Relaxed structures from a DFT study of interstitial In near the interface of amorphous HfO2 on amorphous InGaZn4O7

They can include metastable forms and reference structures, such as a clean host or a free molecule. Learned potentials proposed many of the starting structures, and made any amorphous part.

A periodic cell (Ga11Hf40In12O157Zn44, charge +2, net moment 1 μB), relaxed in r2SCAN:
264
Lattice="11 0 0 0 11 0 0 0 26.5684" pbc="T T T"
O 4.409 8.606 0.163
O 3.004 6.438 0.599
O 10.991 7.165 0.582
In 1.463 2.575 0.88
O 9.716 9.534 0.888
O 6.734 9.008 1.007
Zn 7.338 7.161 1.137
Zn 0.128 10.844 1.075
O 1.896 9.998 1.189
O 6.18 5.599 1.293
Zn 2.868 8.364 1.442
Zn 5.886 1.851 1.512
O 1.249 4.529 1.461
O 5.178 0.032 1.575
In 7.983 10.527 1.647
O 10.832 1.603 2.02
Zn 4.418 5.986 1.983
Zn 3.296 0.064 2.11
Zn 10.151 7.928 2.208
O 7.769 1.474 2.307
O 2.606 1.854 2.47
O 5.355 3.326 2.599
O 8.883 4.155 2.638
Zn 5.514 9.122 2.622
Zn 6.912 4.41 2.689
Ga 9.269 2.393 2.779
O 8.402 7.28 2.79
O 4.185 7.786 2.855
Zn 1.416 5.182 3.227
O 3.4 5.407 3.58
O 0.068 6.515 3.641
O 7.023 9.98 3.62
Zn 0.948 1.837 3.722
In 3.69 3.225 3.757
O 10.243 9.185 3.897
O 3.949 10.538 3.957
In 9.022 5.717 4.114
Zn 5.73 0.27 4.36
O 1.665 3.522 4.419
O 9.913 1.878 4.505
O 2.145 8.349 4.506
Zn 8.192 8.715 4.502
O 7.082 4.871 4.614
Ga 3.548 7.012 4.598
Zn 10.107 10.947 4.705
Ga 0.371 7.954 4.763
O 4.978 2.051 5.02
O 1.235 0.288 5.062
Ga 2.696 10.013 5.137
Zn 6.337 3.349 5.438
O 5.024 7.357 5.639
O 8.26 7.188 5.665
O 10.027 4.939 5.846
Zn 1.009 4.662 5.907
Zn 9.514 3.056 6.1
Zn 6.503 6.131 6.066
O 8.852 10.354 6.071
O 2.355 6.076 6.191
O 5.945 10.841 6.359
Ga 1.144 1.321 6.627
O 0.081 7.919 6.571
Zn 5.345 8.971 6.626
O 7.722 2.381 6.712
Zn 4.63 1.31 6.769
Ga 7.64 0.467 6.892
O 0.411 2.958 6.915
O 5.329 4.464 6.858
O 3.22 9.442 6.852
In 9.458 6.528 7.299
Zn 10.145 9.528 7.327
O 2.811 1.091 7.385
Zn 3.672 5.247 7.395
Zn 1.96 7.643 7.513
O 0.099 0.225 7.697
O 7.645 5.432 7.912
O 6.341 8.289 8.201
In 6.579 3.569 8.37
Ga 2.602 10.421 8.43
O 5.165 1.985 8.543
O 7.655 0.219 8.71
Zn 0.599 3.836 8.699
O 10.7 5.554 8.719
O 3.472 6.847 8.731
O 9.374 8.349 8.723
O 2.567 4.089 8.847
O 1.462 9.019 8.903
Zn 3.266 2.307 9.203
Zn 4.601 8.338 9.233
Ga 0.181 0.88 9.424
Zn 5.73 0.445 9.546
In 6.689 6.393 9.468
O 4.153 10.213 9.546
In 7.671 9.284 9.722
O 1.988 0.751 9.816
O 10.592 2.551 9.786
O 5.314 4.847 10.029
In 3.256 5.489 10.346
In 10.869 8.886 10.275
Zn 8.236 1.281 10.409
O 7.311 3.029 10.413
Ga 10.218 5.862 10.432
O 10.046 10.85 10.397
O 6.041 7.98 10.661
O 8.358 6.083 10.817
O 6.867 10.931 11.071
O 3.947 2.032 11.151
O 0.411 7.074 11.158
Zn 5.491 3.292 11.3
O 8.87 8.811 11.473
In 3.266 10.95 11.468
Zn 8.325 4.239 11.555
Zn 10.638 2.572 11.733
O 10.314 4.501 11.711
O 2.203 4.637 11.995
O 3.64 6.884 11.953
O 1.554 9.821 12.003
Zn 2.033 7.968 12.11
Zn 2.48 2.71 12.247
Zn 9.324 10.538 12.244
Ga 5.132 7.89 12.257
O 9.025 1.503 12.378
Zn 8.264 7.295 12.474
O 4.663 9.651 12.491
Zn 0.558 5.506 12.938
Zn 6.323 10.743 12.899
O 0.878 1.781 12.965
O 5.059 3.918 13.161
O 6.415 7.039 13.274
O 8.051 4.123 13.525
Zn 3.348 5.033 13.592
O 3.667 0.688 13.679
O 1.404 7.163 13.74
Zn 0.949 10.826 13.723
O 6.522 1.564 13.795
Ga 8.214 2.284 13.848
Zn 6.334 5.11 13.873
O 9.415 6.585 13.894
O 10.12 9.867 13.898
O 2.797 3.103 14.212
Zn 10.703 7.975 14.303
O 7.085 9.566 14.276
Zn 3.821 9.93 14.361
Hf 4.682 2.185 14.501
O 0.047 4.526 14.605
O 4.345 8.141 14.824
Hf 0.946 2.724 14.937
O 1.938 9.634 15.023
O 9.534 2.486 15.195
Hf 9.165 5.021 15.171
Hf 6.362 7.879 15.315
O 3.064 5.713 15.412
O 7.173 5.973 15.424
Hf 8.746 10.015 15.419
Hf 2.377 7.611 15.532
O 0.79 0.874 15.624
O 4.766 3.685 15.94
O 0.468 7.404 16.155
O 8.33 8.243 16.16
O 5.194 1.044 16.296
O 7.682 3.765 16.418
O 7.913 0.485 16.507
O 10.325 9.711 16.61
O 1.803 3.339 16.716
O 5.832 9.125 16.9
O 5.444 6.727 17.021
Hf 1.265 10.368 16.96
Hf 3.343 4.632 17.088
O 9.224 5.861 17.135
Hf 9.025 2.16 17.214
O 2.754 8.806 17.276
In 5.928 2.689 17.354
Hf 6.909 5.447 17.45
Hf 10.076 7.824 17.522
Hf 6.147 10.86 17.698
O 2.107 0.787 18.039
O 10.329 3.54 17.989
O 10.361 0.959 18.213
Hf 4.415 8.037 18.206
O 3.044 6.294 18.26
O 5.179 4.372 18.398
Hf 1.047 2.356 18.51
O 7.629 2.632 18.58
O 0.318 9.327 18.767
O 8.729 8.637 18.871
O 4.74 9.977 18.903
O 0.17 6.624 19.047
O 7.559 0.089 19.142
O 2.561 3.846 19.06
O 7.732 5.989 19.143
O 5.216 1.629 19.168
Hf 9.666 5.092 19.291
Hf 9.487 10.551 19.604
O 5.678 7.588 19.808
Hf 1.875 5.699 20.006
Hf 4.325 3.347 20.162
O 0.272 4.458 20.428
Hf 7.789 7.734 20.397
Hf 4.449 0.085 20.507
O 0.875 1.954 20.475
O 2.81 7.616 20.549
Hf 1.234 8.96 20.481
Hf 7.398 1.99 20.562
O 8.825 3.722 20.564
O 2.514 10.464 20.578
O 9.213 1.206 20.822
O 6.038 3.538 21.114
O 9.209 6.478 21.05
O 0.057 10.482 21.142
O 3.518 1.793 21.224
O 3.564 5.018 21.183
O 8.716 9.447 21.231
O 6.211 0.549 21.452
Hf 10.352 2.857 21.545
Hf 4.772 7.466 21.644
O 4.679 9.542 21.869
Hf 1.716 0.802 21.966
O 0.126 8.114 22.099
O 6.767 8.198 22.215
O 1.362 5.967 22.271
O 5.907 5.988 22.502
O 7.704 2.473 22.728
O 1.648 3.181 22.844
Hf 10.12 6.165 22.791
Hf 9.955 9.91 22.837
Hf 6.38 10.177 22.917
O 10.9 1.222 22.955
Hf 6.538 4.133 23.059
O 10.302 4.118 23.138
Hf 2.834 4.668 23.102
O 1.834 9.787 23.079
O 3.663 7.313 23.331
Hf 1.669 7.757 23.48
O 4.587 3.568 23.625
O 8.24 5.491 23.609
O 8.247 10.797 23.555
O 9.052 8.059 23.676
O 2.388 1.061 23.917
Hf 7.13 7.168 24.098
O 5.703 0.627 24.264
Hf 0.56 2.466 24.549
O 0.09 6.795 24.59
O 5.992 8.9 24.588
Hf 7.787 1.495 24.675
O 2.478 5.732 24.784
O 10.825 9.722 24.756
Hf 4.067 1.984 24.933
Zn 9.159 4.119 24.911
O 7.202 3.533 25.027
O 9.579 2.099 25.079
O 5.663 6.075 25.158
Hf 1.908 10.445 25.15
O 2.231 8.416 25.308
Hf 3.989 7.161 25.469
O 2.407 3.038 25.592
O 10.995 4.153 25.703
Hf 9.913 8.174 25.714
O 3.71 0.119 25.852
O 8.171 7.22 25.921
O 0.831 0.963 26.079
Hf 5.555 10.209 26.203
O 7.325 0.358 26.31
Zn 5.964 4.425 26.304
O 5.124 2.653 26.438
Hf 1.13 5.693 26.388

A periodic cell (Ga11Hf40In12O157Zn44, charge +2, net moment 1 μB), relaxed in r2SCAN:
264
Lattice="11 0 0 0 11 0 0 0 26.5684" pbc="T T T"
O 4.397 8.572 0.111
O 10.931 7.093 0.583
O 2.941 6.411 0.652
In 1.533 2.501 0.851
O 9.713 9.494 0.899
O 6.751 8.965 0.957
Zn 7.328 7.112 1.148
Zn 0.154 10.775 1.095
O 6.184 5.535 1.331
Zn 5.911 1.773 1.432
Zn 2.876 8.328 1.447
O 1.885 9.943 1.394
O 1.241 4.447 1.455
O 5.176 10.96 1.547
In 7.975 10.502 1.609
O 10.901 1.556 2.019
Zn 4.432 5.993 1.978
Zn 3.33 0.024 2.144
Zn 10.162 7.912 2.196
O 7.823 1.434 2.312
O 2.659 1.831 2.475
O 5.465 3.196 2.639
O 8.957 4.11 2.644
Zn 5.527 9.13 2.565
Ga 9.335 2.341 2.744
Zn 6.983 4.335 2.663
O 8.425 7.236 2.808
O 4.231 7.768 2.879
Zn 1.487 5.134 3.198
O 3.47 5.378 3.604
O 0.141 6.48 3.635
O 7.056 9.943 3.614
Zn 1.008 1.808 3.721
In 3.764 3.183 3.743
O 10.28 9.144 3.905
O 4.01 10.538 4.002
In 9.107 5.674 4.102
Zn 5.793 0.227 4.401
O 1.745 3.491 4.431
O 9.974 1.835 4.485
Zn 8.208 8.645 4.458
O 7.165 4.835 4.592
Ga 3.634 6.982 4.636
O 2.218 8.309 4.593
Ga 0.429 7.929 4.741
Zn 10.138 10.908 4.696
O 1.292 0.246 5.085
O 5.025 2.029 5.071
Ga 2.765 9.991 5.163
Zn 6.381 3.334 5.42
O 8.312 7.154 5.689
O 5.091 7.401 5.707
Zn 1.16 4.635 5.929
O 10.148 4.929 5.858
Zn 9.574 3.04 6.029
Zn 6.552 6.132 5.957
O 8.92 10.336 6.105
O 2.507 6.043 6.272
O 6.013 10.814 6.418
Ga 1.197 1.265 6.643
O 0.152 7.886 6.563
O 7.792 2.384 6.685
Zn 4.691 1.289 6.81
Zn 5.374 8.968 6.79
Ga 7.716 0.475 6.894
O 0.44 2.901 6.868
O 5.461 4.552 6.85
O 3.288 9.442 6.902
In 9.591 6.495 7.288
Zn 10.228 9.493 7.337
O 2.861 1.086 7.437
Zn 2.082 7.695 7.434
Zn 3.813 5.249 7.602
O 0.133 0.208 7.726
O 7.901 5.398 8.03
In 6.695 3.602 8.342
O 6.332 8.394 8.506
Ga 2.661 10.427 8.493
O 5.237 2.011 8.557
Zn 0.443 3.668 8.646
O 7.733 0.281 8.717
O 2.446 4.055 8.805
O 9.478 8.296 8.76
O 10.903 5.545 8.862
O 3.373 6.842 8.92
O 1.503 9.018 8.875
Zn 3.29 2.343 9.197
In 6.84 6.501 9.418
Ga 0.191 0.833 9.462
Zn 5.781 0.436 9.554
Zn 4.558 8.306 9.589
O 4.18 10.222 9.632
In 7.883 9.394 9.749
O 10.479 2.466 9.823
O 5.457 4.863 9.751
O 1.989 0.745 9.862
In 2.055 5.698 10.109
In 0.009 8.892 10.332
Zn 8.32 1.347 10.403
O 7.362 3.052 10.402
O 10.036 10.771 10.387
Ga 10.094 5.872 10.482
O 8.314 6.112 10.929
O 5.736 7.542 10.991
O 3.98 2.057 11.082
O 0.535 6.985 11.075
O 6.948 10.918 11.071
Zn 5.549 3.175 11.15
Zn 4.757 5.795 11.262
O 8.925 8.757 11.529
In 3.278 10.989 11.554
Zn 8.259 4.232 11.671
O 10.248 4.501 11.732
Zn 10.661 2.592 11.798
O 1.523 9.777 11.936
O 2.026 4.676 11.978
Zn 2.623 2.811 12.239
Zn 9.341 10.542 12.272
O 9.018 1.524 12.353
O 3.594 6.899 12.399
Zn 1.996 8.007 12.372
O 4.728 9.762 12.539
Zn 8.238 7.332 12.628
O 5.043 4.411 12.669
Ga 5.074 7.999 12.834
O 1.008 1.827 12.91
Zn 6.387 10.768 12.919
Zn 0.309 5.483 13.12
O 3.602 0.813 13.578
O 8.056 4.059 13.606
Zn 3.177 5.21 13.562
O 6.504 7.017 13.571
Zn 0.999 10.863 13.713
O 6.405 1.671 13.759
Ga 8.206 2.222 13.906
O 9.532 6.584 13.943
O 1.287 7.078 13.874
O 10.179 9.945 13.903
O 2.998 3.243 14.211
In 6.253 4.944 14.255
O 7.171 9.624 14.312
Zn 10.665 8.11 14.452
Hf 4.682 2.06 14.744
O 10.89 4.206 14.655
Zn 4.009 10.206 14.669
O 4.518 8.275 14.785
Hf 1.178 2.692 14.918
O 2.108 9.656 14.899
O 9.27 1.516 15.22
O 3.111 5.77 15.435
Hf 8.758 10.374 15.416
Hf 9.317 5.207 15.489
Hf 2.515 7.702 15.539
O 0.999 0.868 15.551
Hf 6.561 7.912 15.634
O 5.207 3.846 15.799
O 7.35 5.963 15.756
O 4.686 0.691 16.157
O 8.492 8.387 16.17
O 8.129 3.749 16.264
O 0.627 7.884 16.253
O 7.483 0.492 16.559
O 10.282 10.012 16.634
O 1.921 3.319 16.697
Hf 1.323 10.334 16.909
O 5.38 6.603 17.039
Hf 3.405 4.681 17.143
O 5.89 9.139 17.079
O 9.823 6.056 17.21
O 2.909 8.842 17.236
Hf 8.696 2.066 17.332
Hf 6.684 4.793 17.53
Hf 10.11 8.082 17.57
Hf 5.869 0.114 17.766
O 10.242 3.532 17.943
O 1.97 0.785 18.041
Hf 4.487 7.968 18.241
O 10.195 1.059 18.301
O 2.964 6.283 18.275
O 4.931 4.231 18.411
Hf 0.93 2.386 18.496
O 7.317 3.008 18.478
O 0.352 9.455 18.688
O 7.721 5.908 18.838
O 7.595 0.479 19.019
O 8.74 8.754 18.972
O 4.782 9.891 19.042
O 2.445 3.83 19.068
O 5.074 1.499 19.204
Hf 9.664 5.122 19.226
O 0.286 6.907 19.348
Hf 9.419 10.691 19.645
O 5.649 7.428 19.857
Hf 4.21 3.207 20.081
Hf 1.868 5.671 20.064
Hf 7.692 7.683 20.324
O 0.214 4.461 20.383
Hf 1.101 8.781 20.409
O 0.77 1.904 20.456
Hf 7.31 2.086 20.485
O 8.791 3.708 20.47
Hf 4.382 0.001 20.614
O 2.79 7.568 20.634
O 2.435 10.321 20.607
O 9.113 1.233 20.922
O 9.074 6.432 20.976
O 5.903 3.521 21.087
O 10.927 10.358 21.094
O 3.461 4.886 21.226
O 3.396 1.7 21.257
O 8.384 9.571 21.336
O 6.221 0.525 21.412
Hf 10.287 2.855 21.539
Hf 4.694 7.432 21.706
Hf 1.627 0.711 21.911
O 4.734 9.481 21.944
O 0.004 8.048 22.109
O 6.743 8.002 22.176
O 1.305 5.919 22.301
O 5.697 5.923 22.633
O 7.625 2.489 22.701
Hf 6.633 10.05 22.711
O 1.478 3.109 22.824
Hf 9.996 6.163 22.762
Hf 9.931 9.892 22.871
O 10.834 1.108 22.964
Hf 6.413 4.089 23.044
O 10.189 4.136 23.098
Hf 2.724 4.546 23.114
O 1.683 9.723 23.082
O 3.592 7.369 23.403
O 8.136 5.474 23.542
Hf 1.578 7.688 23.485
O 4.493 3.485 23.621
O 8.968 8.041 23.695
O 8.292 10.813 23.655
O 2.365 0.989 23.858
Hf 7.047 7.106 24.149
O 5.701 0.618 24.242
O 6.128 8.938 24.518
Hf 0.481 2.372 24.557
O 10.998 6.735 24.582
Hf 7.688 1.491 24.65
O 2.409 5.673 24.794
O 10.755 9.682 24.778
Hf 4.056 1.871 24.88
Zn 9.092 4.093 24.866
O 7.121 3.538 25.018
O 9.505 2.09 25.073
Hf 1.858 10.389 25.081
O 5.588 6.08 25.259
O 2.113 8.366 25.34
O 2.349 2.963 25.528
Hf 3.882 7.1 25.49
O 10.943 4.106 25.674
Hf 9.86 8.113 25.71
O 3.667 0.024 25.82
O 8.152 7.099 25.936
O 0.811 0.88 26.076
Hf 5.553 10.168 26.103
O 7.249 0.406 26.346
Zn 5.889 4.378 26.32
O 5.022 2.618 26.439
Hf 1.059 5.62 26.385

A periodic cell (Ga11Hf40In12O157Zn44, charge +3), relaxed in r2SCAN:
264
Lattice="11 0 0 0 11 0 0 0 26.5684" pbc="T T T"
O 4.456 8.568 0.156
O 10.994 7.105 0.57
O 2.997 6.435 0.677
In 1.457 2.533 0.838
O 9.749 9.476 0.891
O 6.798 8.926 0.981
Zn 0.15 10.802 1.03
Zn 7.358 7.062 1.131
O 1.938 9.984 1.19
O 6.191 5.508 1.294
Zn 2.877 8.344 1.431
Zn 5.898 1.767 1.488
O 1.291 4.478 1.507
O 5.197 10.948 1.539
In 8.023 10.443 1.688
O 10.836 1.557 2.022
Zn 4.446 5.961 1.997
Zn 3.326 0.055 2.096
Zn 10.164 7.877 2.185
O 7.786 1.403 2.326
O 2.595 1.83 2.471
Zn 5.525 9.1 2.538
O 5.344 3.246 2.561
O 8.877 4.105 2.673
Zn 6.905 4.329 2.687
Ga 9.28 2.344 2.777
O 8.418 7.245 2.807
O 4.205 7.776 2.873
Zn 1.442 5.167 3.253
O 3.427 5.397 3.622
O 7.009 9.932 3.628
Zn 0.956 1.824 3.707
In 3.686 3.196 3.731
O 0.077 6.496 3.67
O 10.212 9.173 3.928
O 3.929 10.572 3.981
In 9.018 5.685 4.123
Zn 5.729 0.234 4.36
O 9.918 1.874 4.525
O 1.68 3.497 4.469
O 2.13 8.36 4.528
Zn 8.185 8.661 4.472
O 7.059 4.87 4.607
Ga 3.552 7.039 4.589
Zn 10.084 10.94 4.724
Ga 0.355 7.948 4.781
O 4.988 2.053 5.019
O 1.208 0.299 5.1
Ga 2.671 10.033 5.14
Zn 6.312 3.365 5.451
O 8.221 7.18 5.696
O 4.979 7.379 5.709
Zn 1.007 4.668 5.93
O 10.011 4.959 5.88
Zn 6.472 6.146 6.04
Zn 9.502 3.068 6.094
O 8.837 10.401 6.119
O 2.316 6.112 6.226
O 5.938 10.85 6.381
Ga 1.102 1.363 6.638
O 0.041 7.943 6.595
Zn 4.606 1.307 6.748
O 7.709 2.425 6.733
Zn 5.333 8.995 6.666
Ga 7.623 0.51 6.929
O 5.327 4.531 6.864
O 3.175 9.492 6.874
O 0.371 2.991 6.968
In 9.427 6.553 7.326
O 2.785 1.164 7.396
Zn 3.671 5.328 7.399
Zn 10.122 9.561 7.358
Zn 1.923 7.69 7.532
O 0.061 0.278 7.736
O 7.624 5.486 7.996
O 6.302 8.356 8.295
In 6.575 3.635 8.379
Ga 2.526 10.477 8.419
O 5.174 2.051 8.483
Zn 0.532 3.905 8.745
O 7.622 0.299 8.751
O 2.501 4.199 8.807
O 10.595 5.597 8.807
O 3.431 6.937 8.782
O 9.332 8.411 8.777
O 1.403 9.07 8.925
Zn 3.231 2.415 9.093
Zn 4.561 8.415 9.303
Ga 0.087 0.956 9.459
In 6.658 6.46 9.534
O 4.101 10.296 9.533
Zn 5.685 0.545 9.551
O 1.902 0.792 9.794
In 7.643 9.373 9.764
O 10.585 2.633 9.896
O 5.239 4.95 9.993
In 3.172 5.552 10.35
In 10.819 8.978 10.325
Zn 8.175 1.351 10.514
O 7.286 3.12 10.457
Ga 10.111 5.927 10.519
O 9.961 10.935 10.467
O 5.983 8.02 10.763
O 3.869 2.24 10.961
O 8.256 6.115 10.95
O 6.787 10.98 11.081
Zn 5.435 3.395 11.243
O 0.338 7.147 11.184
In 3.148 0.033 11.365
O 8.796 8.889 11.54
Zn 8.263 4.262 11.754
O 10.246 4.589 11.817
Zn 10.593 2.66 11.859
O 2.125 4.72 11.996
O 1.424 9.886 12.028
O 3.536 6.942 12.088
Zn 1.891 8.023 12.195
Zn 2.484 2.789 12.25
Ga 5.064 7.933 12.345
Zn 9.238 10.596 12.363
O 8.975 1.589 12.485
O 4.526 9.696 12.493
Zn 8.111 7.402 12.553
Zn 6.257 10.672 12.894
Zn 0.475 5.591 13.013
O 0.882 1.941 13.1
O 5.08 4.049 13.09
O 3.513 1.018 13.229
O 6.237 7.002 13.441
Zn 3.393 5.282 13.481
Zn 0.741 0.003 13.716
O 6.388 1.495 13.742
O 8.102 4.049 13.745
O 9.357 6.769 13.917
O 1.19 7.278 13.857
Ga 8.084 2.209 14.011
Zn 6.374 5.023 14.068
O 9.919 10.136 14.118
Zn 3.658 10.365 14.184
O 2.885 3.392 14.264
Zn 10.497 8.286 14.325
O 7.028 9.489 14.258
Hf 4.628 2.297 14.372
O 10.95 4.416 14.672
O 1.946 9.997 15.05
Hf 1.136 2.886 15.078
O 4.329 8.748 15.11
Hf 9.262 5.32 15.35
O 3.151 5.984 15.332
Hf 6.433 7.808 15.47
Hf 2.382 7.886 15.482
O 7.184 5.881 15.644
O 0.467 1.164 15.715
O 8.568 1.484 15.664
Hf 8.221 10.423 15.671
O 4.28 0.889 15.863
O 5.311 3.507 15.963
O 0.47 8.338 16.19
O 8.276 8.31 16.158
O 8.441 3.962 16.603
O 6.468 10.857 16.659
O 2.171 3.247 16.807
Hf 4.507 10.06 16.937
O 9.73 10.153 16.936
Hf 0.829 10.533 16.875
Hf 3.586 4.714 16.968
O 9.953 6.116 17.076
O 5.16 6.15 17.115
O 5.711 8.461 17.198
In 5.766 1.763 17.277
O 2.93 8.604 17.313
Hf 6.716 4.823 17.527
Hf 9.897 8.096 17.467
Hf 9.075 2.31 17.688
O 2.229 0.534 17.862
O 10.749 3.569 17.95
O 10.63 0.979 18.307
O 7.127 2.918 18.317
O 2.85 5.995 18.311
Hf 1.266 2.224 18.522
O 4.877 4.063 18.456
Hf 4.309 7.508 18.484
O 8.082 0.743 18.716
O 0.253 9.354 18.666
O 7.872 5.86 18.772
O 4.581 9.688 18.897
O 8.688 8.662 18.979
Hf 9.834 5.161 19.121
O 5.022 1.47 19.195
O 0.366 6.757 19.399
O 2.39 3.669 19.472
Hf 9.522 10.562 19.542
O 9.048 3.281 19.765
O 5.748 7.224 19.902
Hf 4.261 3.181 20.209
Hf 1.912 5.533 20.202
Hf 1.158 8.694 20.334
Hf 7.392 1.95 20.377
O 2.971 7.511 20.407
Hf 7.755 7.601 20.389
O 0.827 1.865 20.516
O 2.492 10.227 20.535
Hf 4.461 10.867 20.469
O 0.032 4.59 20.753
O 9.146 0.975 20.941
O 9.072 6.244 20.951
O 6.057 3.428 21.05
O 0.036 10.271 21.069
O 3.724 5.03 21.234
O 6.353 0.405 21.258
O 3.517 1.533 21.279
O 8.486 9.451 21.301
Hf 10.198 2.644 21.532
Hf 4.797 7.344 21.742
Hf 1.733 0.597 21.89
O 4.821 9.417 21.872
O 0.067 7.961 22.064
O 6.798 7.97 22.199
O 8.124 2.753 22.289
O 1.523 5.94 22.312
Hf 10.322 5.841 22.524
O 5.881 5.859 22.681
Hf 6.684 10.037 22.739
Hf 9.955 9.874 22.828
O 10.971 1.144 22.914
Hf 6.686 4.062 22.937
O 1.903 3.264 22.972
O 1.832 9.688 23.073
O 10.45 3.891 23.175
Hf 3.107 4.689 23.202
O 3.632 7.23 23.38
O 8.407 5.479 23.495
Hf 1.599 7.706 23.518
O 8.369 10.939 23.532
O 4.755 3.447 23.595
O 8.896 8.296 23.811
O 2.399 0.979 23.865
O 5.871 0.578 24.149
Hf 7.206 7.061 24.15
Hf 0.684 2.426 24.467
O 0.009 6.688 24.492
O 6.125 8.862 24.518
O 10.888 9.644 24.722
Hf 7.816 1.404 24.805
Hf 4.154 1.866 24.836
O 7.298 3.482 24.865
Zn 9.27 4.052 24.866
O 2.517 5.645 24.891
O 9.634 2.042 25.051
Hf 1.945 10.392 25.132
O 5.669 6.063 25.26
O 2.21 8.344 25.343
Hf 3.974 7.104 25.513
O 2.55 2.882 25.631
O 0.105 4.036 25.749
Hf 9.915 8.11 25.663
O 3.814 10.998 25.732
O 8.245 7.021 25.95
O 0.873 0.895 26.06
Hf 5.638 10.103 26.109
Zn 6.002 4.346 26.229
O 5.323 2.509 26.324
O 7.408 0.259 26.354
Hf 1.141 5.633 26.431
